Computed values

La5In3O [I4/mcm] by r2SCAN => plasma frequency 1.33 eV, v_F,rms 2.08 ×10⁵ m/s, interconnect figure of merit ρλ 65.1 ×10⁻¹⁶ Ω m², lowest plasma frequency ω_p 1.23 eV, ω_p,max 1.37 eV, resistivity–mean free path product along the best axis 59.7 ×10⁻¹⁶ Ω m²
Y3GaS [P2_1/m] by r2SCAN+rVV10 => plasma frequency 2.24 eV, v_F,rms 3.17 ×10⁵ m/s, interconnect figure of merit ρλ 34.1 ×10⁻¹⁶ Ω m², lowest plasma frequency ω_p 1.41 eV, ω_p,max 3.20 eV, resistivity–mean free path product along the best axis 17.9 ×10⁻¹⁶ Ω m²
PdPtAu6 [P4/mmm] by r2SCAN => plasma frequency 6.85 eV, v_F,rms 9.48 ×10⁵ m/s, interconnect figure of merit ρλ 10.5 ×10⁻¹⁶ Ω m², lowest plasma frequency ω_p 6.77 eV, ω_p,max 7.00 eV, resistivity–mean free path product along the best axis 9.81 ×10⁻¹⁶ Ω m²
ScNiIr [Imma] by r2SCAN => plasma frequency 3.90 eV, v_F,rms 3.16 ×10⁵ m/s, interconnect figure of merit ρλ 11.2 ×10⁻¹⁶ Ω m², lowest plasma frequency ω_p 3.79 eV, ω_p,max 4.05 eV, resistivity–mean free path product along the best axis 10.3 ×10⁻¹⁶ Ω m²
Y2Cu2Au [P4/mbm] by r2SCAN => plasma frequency 4.33 eV, v_F,rms 4.32 ×10⁵ m/s, interconnect figure of merit ρλ 12.9 ×10⁻¹⁶ Ω m², lowest plasma frequency ω_p 4.15 eV, ω_p,max 4.69 eV, resistivity–mean free path product along the best axis 10.3 ×10⁻¹⁶ Ω m²
La3PdAg2 [Cmmm] by r2SCAN => plasma frequency 4.12 eV, v_F,rms 4.48 ×10⁵ m/s, interconnect figure of merit ρλ 13.7 ×10⁻¹⁶ Ω m², lowest plasma frequency ω_p 3.67 eV, ω_p,max 4.38 eV, resistivity–mean free path product along the best axis 11.7 ×10⁻¹⁶ Ω m²
NiCu3 [Fm-3m] by r2SCAN => plasma frequency 6.21 eV, v_F,rms 6.21 ×10⁵ m/s, interconnect figure of merit ρλ 8.31 ×10⁻¹⁶ Ω m²
BaCuSn3 [I4mm] by r2SCAN => plasma frequency 4.69 eV, v_F,rms 9.49 ×10⁵ m/s, interconnect figure of merit ρλ 23.1 ×10⁻¹⁶ Ω m², lowest plasma frequency ω_p 2.14 eV, ω_p,max 5.54 eV, resistivity–mean free path product along the best axis 17.0 ×10⁻¹⁶ Ω m²